Calculated properties

compound  symmetry  case  method  result
Cu$_2$YO$_4$  C2/c, monoclinic  T = 300 K  DFT-r2SCAN  κ$_L$ 18 W/(m·K); isotopically pure κ$_{ph}$ 19 W/(m·K); lattice thermal conductivity κ$_L$ for 100 nm grains 10 W/(m·K); thermal diffusivity of the lattice 6.2 mm²/s; C$_V$ 2.96 MJ/(m³ K); specific-heat-weighted anharmonic phonon linewidth in percent of frequency 0.92
spinel MgLu$_2$S$_4$  -  T = 300 K  DFT-r2SCAN  κ$_L$ 8.9 W/(m·K); isotopically pure κ$_{ph}$ 8.9 W/(m·K); lattice thermal conductivity κ$_L$ for 100 nm grains 3.8 W/(m·K); thermal diffusivity of the lattice 5.5 mm²/s; C$_V$ 1.61 MJ/(m³ K); specific-heat-weighted anharmonic phonon linewidth in percent of frequency 1.1
low-temperature germanium disulfide  Fdd2, orthorhombic  T = 300 K  r2SCAN+rVV10  lattice thermal conductivity κ$_L$ in the a direction 1.4 W/(m·K); b-direction phonon thermal conductivity k$_{ph}$ 1.0 W/(m·K); lattice thermal conductivity along the c axis 0.56 W/(m·K)
AgRbO  I4/mmm, tetragonal  T = 300 K  DFT-r2SCAN  κ$_L$ 1.9 W/(m·K); isotopically pure κ$_{ph}$ 1.9 W/(m·K); lattice thermal conductivity κ$_L$ for 100 nm grains 1.5 W/(m·K); thermal diffusivity of the lattice 1.3 mm²/s; C$_V$ 1.54 MJ/(m³ K); specific-heat-weighted anharmonic phonon linewidth in percent of frequency 2.8